Simulation summary

With r2SCAN with semicore states, we obtain for an O atom (bonded to 2 Ga and 1 Zn at 1.84 to 1.98 Å) in a-InGaZnO4 cooled at a rate of 3 × 10¹² K/s (defect-free, quenched sample 3) (remark: such values missed their lab check; a learned potential made the glass) a C_Q (e²qQ/h) of ¹⁷O of 4.71 MHz.